Task: estimate the PET-OMat-S (machine-learned potential) result for rhombohedral Ni3Ga2Se2 (R-3m).
Answer: elastic constant C44 48.55 GPa, Voigt-Reuss-Hill Poisson ratio ν_VRH 0.291, aggregate compressional wave velocity VP 4.259 km/s, transverse elastic wave velocity in the polycrystal 2.314 km/s and Debye temperature (elastic) 306.9 K

Task: estimate the MACE-MPA-0 (machine-learned potential) result for tetragonal TiMnFe2 (P4/mmm).
Answer: formation enthalpy -0.14 eV atom⁻¹

Task: estimate the mBJ result for monoclinic Tl2YBiS4 (P2/m).
Answer: reciprocal of the direction-averaged inverse hole effective mass 0.528 mₑ

Task: estimate the PBEsol result for tetragonal TiCo4Ge3 (I4/mmm).
Answer: formation enthalpy -0.32 eV atom⁻¹

Q: What does WC give for rhombohedral Hg2Zn2S3Se (R3m) (remark: doubtful: it includes the strain energy of another functional's geometry)?
A: The formation enthalpy is -0.49 eV atom⁻¹.

Task: estimate the AM05 result for orthorhombic BeZnSeTe (Pmm2) (-3% biaxial strain in the (010) plane, other dimensions held).
Answer: calculated smallest direct gap 1.218 eV

Task: estimate the SevenNet-l3i5 (machine-learned potential) result for cubic Zn9Se8 (Fm-3m).
Answer: average volume per atom 23.9 A^3/atom

Task: estimate the PBEsol result for rhombohedral Ge3Sn4C3 (R3m).
Answer: density of states N(E) averaged over approximately EF ± 0.2 eV 0.316 states/eV per atom

Task: estimate the PET-OMAD-S (machine-learned potential) result for cubic Cs2InBiI6 (Fm-3m) (+3% biaxial strain in the (111) plane, other dimensions held).
Answer: strain energy 4.060 meV atom⁻¹ and average of the two in-plane principal stresses (tension taken as positive) 0.529 GPa

Q: What does PBEsol+DMFT give for orthorhombic MnNi5 (Imm2) (on the lattice of MnPd5)?
A: The largest long-lived d-shell local moment in the paramagnetic state is 4.108 μ_B and the max. instantaneous d moment is 4.175 μ_B.

Q: What does HSE06 give for Ca4SbBr5 (C2/m)?
A: The calculated smallest direct gap is 2.187 eV and the reciprocal of the direction-averaged inverse hole effective mass is 0.559 mₑ.

Q: What does MACE-MPA-0 (machine-learned potential) give for monoclinic Cd4Mg6TeS3Se6 (Pm) (remark: without LO-TO splitting)?
A: The maximum zone-center phonon frequency (no LO-TO splitting) is 344 cm⁻¹.

Task: estimate the HSE06 result for tetragonal AgMg5 (I4/mcm).
Answer: calculated band gap 0.00 eV

Q: What does HSE06 give for rhombohedral MgPb4S4Se (R3m)?
A: The calculated smallest direct gap is 1.002 eV.

Task: estimate the MACE-MPA-0 (machine-learned potential) result for tetragonal TaCo3Al2 (P4/mmm) (remark: without LO-TO splitting).
Answer: maximum zone-center phonon frequency (no LO-TO splitting) 341 cm⁻¹

Q: What does PBEsol give for tetragonal Sr2HfSe4 (I4/mmm) (on the lattice of Ba2HfSe4)?
A: The calculated band gap is 0.32 eV.